Formula, Space group, Method, Calculated band gap E_g [eV]
Ba2Pt4Bi3Sb, P-4m2, HSE, 0.00
Sn4S5, I4/m, HSE, 0.00
Rh6CuZn5, Immm, r²SCAN, 0.00
CrPt6Ga, P4/mmm, r²SCAN, 0.00